DFT results

[r2SCAN meta-GGA] interfacial Nb in the Mo(110)/N-TaN(0001) coincidence interface (N-terminated TaN, WC structure type), most stable site, solute coverage 1 atom per 1.05 nm², 15:14 coincidence cell, 0.4° rotation, TaN strained 1.4% and -0.7% (remark: an idealized interface, with no sites tried inside the TaN): shortest Nb–N interatomic distance involving the solute = 2.17 Å, shortest Nb–Mo interatomic distance involving the solute = 2.66 Å, shortest Nb–Ta interatomic distance involving the solute = 2.85 Å, net atomic charge of the Nb solute (Bader) = 1.29 e, Nb solute Voronoi volume = 14.0 Å^3